| Formula | System | Method | Remark | Secant permittivity along c between ±1 MV/cm | Electric polarisation induced by a 1 MV/cm field in the less polarisable sense of the c axis [μC cm⁻²] | Stored energy per unit volume at 1 MV/cm applied along c in the stiffer sense [J/cm³] | Dielectric polarization induced by a c-axis bias of 1 MV/cm of the softer polarity [μC cm⁻²] | c-axis energy storage density (ESD) at 1 MV/cm for the softer polarity [J/cm³] |
|---|---|---|---|---|---|---|---|---|
| rutile TiO₂ with 2 Ti replaced by La and 1 oxygen vacancy in a supercell of 8 formula units | configuration: lowest energy found, geometry: stress-free, space group: P1, axes: ideal rutile with a ≤ b, single domain, 0 K, fixed strain | LDA | the same calculation in r2SCAN+rVV10 missed its lab check; the rutile cell is probably only metastable; the rutile cell is partly reconstructed; undoped rutile TiO2 comes out much too soft | 24.9 | 2.09 | 1.04 | 2.15 | 1.08 |